Calculated properties

Compound & System & Functional & Remark & Result \\
\hline
unsupported 8-cation-layer Hf$_{0.5}$Zr$_{0.5}$O$_2$ (110) slab cleaved from the monoclinic P21/c phase & alternate-plane Hf/Zr ordering, 1 O_ads (peroxo) per 38 Å² on each side & HSE06 on r²SCAN+rVV10 geometries & not checked against measurements & surface energy (mean of both faces, relative to the crystal and free O2 at 0 K) 1.60 J/m2; E − E$_{ref}$ (ref.: bulk monoclinic P21/c with isolated O$_2$ at 0 K) 475.8 meV per cation; energy of the parent bulk crystal relative to the bulk monoclinic (P21/c) phase 0.1 meV per cation; E$_{ads}$ per O bound as peroxide (vs. bare film + O$_2$, negative if favorable) 0.374 eV; vacuum-level difference ΔE$_{vac}$ between the two sides (absolute value) 0.08 eV; Δ(E$_{vac}$ − E$_{VBM}$) relative to the bare film (bulk VBM, mean of the two faces) 0.48 eV \\
vacuum-separated HfO$_2$ (111) slab containing 10 cation planes and constructed from the non-centrosymmetric orthorhombic structure (space group Pca2_1) & polar axis [001], coverage of 4 H$_2$O per 45 Å² on each face, with 1 H⁺ per 45 Å² shifted from the positive face to the negative face & r²SCAN on r²SCAN+rVV10 geometries & not checked against measurements & surface energy (mean of both faces, relative to the crystal and free H2O at 0 K) -0.33 J/m2; E − E$_{ref}$ (ref.: bulk monoclinic P21/c with isolated H$_2$O at 0 K) 15.4 meV per cation; energy of the parent bulk crystal relative to the bulk monoclinic (P21/c) phase 61.7 meV per cation; energy change per cell on H$_2$O uptake, relative to the bare film (negative if favourable) -11.285 eV \\
a free-standing (010) film of 6 cation layers cut from polar orthorhombic (Pca21) ZrO2 & polar axis c, at -1.5% biaxial strain, bare & HSE06 on r²SCAN+rVV10 geometries & not checked against measurements; it may have no barrier to the lower form; only metastable & surface energy (mean of both faces, relative to the equally strained crystal) 1.81 J/m2; relative energy (unstrained monoclinic P21/c bulk taken as zero) 570.4 meV per cation; vacuum-level difference ΔE$_{vac}$ between the two sides (absolute value) 0.00 eV \\